Calculated properties

1. MoReS2Te2 (P-6m2), at 6 GPa: rev-vdW-DF2 mean density of states in a window of roughly ±0.2 eV centred on EF 0.384 states/eV per atom
2. GeSiCSn (Pmm2): LDA mean density of states in a window of roughly ±0.2 eV centred on EF 0.269 states/eV per atom, Fermi velocity averaged over the Fermi surface 8.308 10⁵ m/s
3. Fe2Pt3Pd3 (P4mm), +2.4% biaxial strain parallel to (001), zero out-of-plane strain: GGA-PBEsol mean density of states in a window of roughly ±0.2 eV centred on EF 1.068 states/eV per atom, spin polarization around the Fermi energy -40.36 %, largest atomic spin magnetic moment 3.275 μ_B, avg. in-plane stress (+ = tension) 10.33 GPa
4. HFeS2 (Cmcm), at 6 GPa: GGA-PBE (remark: doubtful) mean density of states in a window of roughly ±0.2 eV centred on EF 0.774 states/eV per atom
5. rutile niobium(IV) oxide (P4_2/mnm): GGA-PBE mean density of states in a window of roughly ±0.2 eV centred on EF 0.538 states/eV per atom
6. tantalum monocarbide (P6_3mc): revPBE mean density of states in a window of roughly ±0.2 eV centred on EF 0.354 states/eV per atom
7. Li4CuAsF3 (P6/mmm), under uniaxial strain of +2.25% in the [0001] direction: GGA-PBEsol mean density of states in a window of roughly ±0.2 eV centred on EF 0.454 states/eV per atom
8. CaBe2Ge2-type SrPt2As2: optB88-vdW mean density of states in a window of roughly ±0.2 eV centred on EF 0.607 states/eV per atom
9. Ni2Au2CdGe (P-6m2), on the lattice of Ni2Cu2CdGe: revPBE mean density of states in a window of roughly ±0.2 eV centred on EF 0.494 states/eV per atom
10. HfZrNbSe6, sheet: WC (remark: doubtful) mean density of states in a window of roughly ±0.2 eV centred on EF 0.500 states/eV per atom
11. LaAgO3 (Pm-3m): GGA-PBE (remark: doubtful) mean density of states in a window of roughly ±0.2 eV centred on EF 0.177 states/eV per atom
12. AuCuSn2 (P-3m1), ε = +3.6% along [0001], all other strain components zero: PBEsol+SOC mean density of states in a window of roughly ±0.2 eV centred on EF 0.337 states/eV per atom, Fermi velocity averaged over the Fermi surface 10.93 10⁵ m/s